Simulation summary

Sc4ZrTi2O12 (R-3, no. 148) | optB88-vdW (remark: doubtful: it includes the strain energy of another functional's geometry) | Sc4Ti3O12–Sc4Zr3O12 mixing energy (R-3 endmembers as reference) -4.207 meV atom⁻¹